Formula & Space group & Case & Theory & Remark & Result \\
\hline
(010)-oriented Sc$_{6}$Te$_{2}$Se surface & C2/m, no. 12 & d$_{slab}$ = 3.8 Å & r²SCAN & - & surface formation energy 1.18 J m-2 \\
Ti$_{2}$PdN & R$\bar{3}$m, no. 166 & $\mathrm{Ti_{Pd}}$ (q = 0), 28-site supercell & GGA-PBEsol & doubtful: the average over energy may be far from the value at the Fermi level itself, and can even change the other way & density of states within about 0.4 eV of the Fermi energy 0.697 states/eV per atom \\
N$_{2}$S$_{3}$Cl$_{2}$ (thiodithiazyl dichloride) & P2$_{1}$, no. 4 & 2D sheet, 3 ML & rVV10 & doubtful & ionisation energy 5.47 eV \\
monoclinic CdN3TaZn & No. 12 & - & r²SCAN & - & maximum zone-centre phonon frequency ω$_{max}$ of the modelled cell 690.8 cm⁻¹ \\
(001)-oriented Sc$_{3}$Zn$_{4}$Al$_{2}$ surface & C2/m, no. 12 & d$_{slab}$ = 7.3 Å & GGA-PBEsol & - & surface formation energy 1.37 J m-2 \\
Fe2Pt & Pnma & - & HSE & - & density of states within about 0.4 eV of the Fermi energy 0.380 states/eV per atom; spin polarization near the Fermi level -38.34 %; highest spin moment of any atom 3.376 Bohr magnetons \\
Au$_{2}$Ag & Cmcm, no. 63 & $\mathrm{V_{Ag}}$ (q = 0), 36-site supercell & r²SCAN & - & density of states within about 0.4 eV of the Fermi energy 0.266 states/eV per atom \\
Nb$_{3}$V$_{3}$GeSi$_{2}$ & P$\bar{6}$2m, no. 189 & - & optPBE-vdW & - & theoretical energy band gap 0.00 eV \\
stannite copper cadmium tin sulfide & I$\bar{4}$2m, no. 121 & $\mathrm{Bi_{Cu}}$, 1 out of 8 & rVV10 & doubtful: it includes the strain energy of another functional's geometry & energy of substitution 1.82 eV \\
(001)-oriented BaAg$_{2}$HfSe$_{4}$ surface & I222, no. 23 & d$_{slab}$ = 8.5 Å & optB88-vdW & - & E$_{vac}$ − E$_{CBM}$ 3.92 eV \\
LaRh2B2N & I4/mmm & neutral B-on-Rh antisite, 30-atom cell, from the pure elements & r2SCAN+SOC & doubtful: it includes the strain energy of another functional's geometry & defect formation enthalpy ΔH$_{f}$ 3.57 eV \\
MnI$_{4}$ & P$\bar{1}$, no. 2 & $\mathrm{V_{I}}$ (q = 0) (1-fold site), 30-site supercell & HISS & doubtful: the k-mesh, or the interpolation on it, may be too coarse & theoretical maximum bandgap in the neighbourhood of the Fermi energy 0.259 eV; theoretical highest occupied to lowest unoccupied eigenvalue gap 0.259 eV \\
Hf4Pt4AlInSb2 & I-4 & - & GGA-PBEsol & - & B$_{0}$ 152 GPa \\
(001)-oriented Ba$_{2}$TaN$_{3}$ surface & C2/c, no. 15 & d$_{slab}$ = 6.6 Å & r²SCAN & - & ionisation energy 3.50 eV \\
SrNiSi2 & R-3m & - & r²SCAN & - & unit-cell edge length a 3.909 Å; unit-cell edge length c 17.17 Å \\
lanthanum zirconate pyrochlore & - & $\mathrm{Ge_{O}}$ (next to 4 La), 1 out of 28 & r²SCAN & - & unit-cell edge length a 10.96 Å; volumetric strain based on volume per atom 3.945 % \\
La$_{3}$NiInSbS$_{6}$ & P1, no. 1 & middle one of the dopant pairs & r2SCAN+rVV10 & not the ground state & theoretical maximum bandgap in the neighbourhood of the Fermi energy 0.382 eV; theoretical highest occupied to lowest unoccupied eigenvalue gap 0.382 eV \\
MgIn$_{2}$O$_{4}$ (magnesium indium oxide) & Imma, no. 74 & $\mathrm{Cu_{Mg}}$, 1 out of 4 & r²SCAN & doubtful: the k-mesh, or the interpolation on it, may be too coarse & theoretical maximum bandgap in the neighbourhood of the Fermi energy 0.671 eV; theoretical highest occupied to lowest unoccupied eigenvalue gap 0.000 eV \\
(100)-oriented CaFeSn$_{3}$ surface & I4mm, no. 107 & d$_{slab}$ = 4.7 Å & MACE-MPA-0 (machine-learned potential) & - & surface formation energy 0.55 J m-2 \\
NbW$_{5}$Mo$_{2}$ & I4/mmm, no. 139 & $\mathrm{Nb_{Mo}}$ (q = 0), 32-site supercell & r²SCAN & - & average displacement of first-nearest-neighbor atoms away from the defect site 0.019 Å; maximum host-atom displacement Δr$_{max}$ 0.019 Å \\
(100)-oriented Cu$_{5}$Ge surface & C2/m, no. 12 & d$_{slab}$ = 7.6 Å & LDA & doubtful & density of states within about 0.2 eV of the Fermi energy 0.262 states/eV per atom \\
La2InGa & P4/mmm & (110) surface, 10.7 Å film & GGA-PBEsol & - & work function Φ 2.92 eV \\
Ta$_{2}$BP & P6$_{3}$/mmc, no. 194 & $\mathrm{V_{Ta}}$ (q = 0), 32-site supercell & HSE & - & density of states within about 0.4 eV of the Fermi energy 0.258 states/eV per atom \\
KPF$_{6}$ (potassium hexafluorophosphate) & R$\bar{3}$, no. 148 & $\mathrm{O_{F}}$, 16.7% O-doped & CAM-B3LYP & - & theoretical highest occupied to lowest unoccupied eigenvalue gap 7.169 eV; cell spin magnetic moment 1 Bohr magnetons; highest spin moment of any atom 0.751 Bohr magnetons \\
Rh$_{3}$Ge$_{2}$ & P$\bar{3}$m1, no. 164 & $\mathrm{Al_{Ge}}$, 1 out of 12 & N12 & doubtful: it includes the strain energy of another functional's geometry & energy of substitution -0.16 eV \\
ScNi$_{7}$ & P$\bar{6}$m2, no. 187 & $\mathrm{V_{Ni}}$ (q = 0) (site 2 of 3), 24-site supercell & GGA-PBEsol & - & density of states within about 0.4 eV of the Fermi energy 1.344 states/eV per atom; spin polarization near the Fermi level -36.42 %; cell spin magnetic moment 6.449 Bohr magnetons; highest spin moment of any atom 0.435 Bohr magnetons \\
Ti$_{2}$PtAl$_{3}$ & P6$_{3}$/mmc, no. 194 & - & EAM (force field) & doubtful: it relaxed to a cell whose proportions differ from the given one's by over 8% & G$_{VRH}$ 21.30 GPa; E$_{Hill}$ 59.63 GPa; elastic constant C$_{11}$ 130.1 GPa; elastic constant C$_{12}$ 78.94 GPa; elastic constant C$_{13}$ 85.42 GPa; elastic constant C$_{33}$ 132.5 GPa \\
V$_{8}$AlGe$_{2}$ & C2/m, no. 12 & - & HSE & doubtful: it includes the strain energy of another functional's geometry & heat of formation -0.35 eV per atom \\
Hf3Ti9Ga4N2 & Fmmm & - & PET-OMAD-S (machine-learned potential) & - & B$_{0}$ 127 GPa \\
AuPS2 & Pm & - & rev-vdW-DF2 & - & lowest Γ-point phonon frequency excluding acoustic modes (imaginary reported as negative) 94.90 cm⁻¹ \\
Sr$_{2}$TaO$_{4}$ & I4/mmm, no. 139 & - & r2SCAN+D3(BJ)-ATM & - & heat of formation -3.11 eV per atom \\
(001)-oriented cryolite-type sodium hexafluoroscandate surface & - & d$_{slab}$ = 16.2 Å & r²SCAN & - & surface formation energy 0.50 J m-2 \\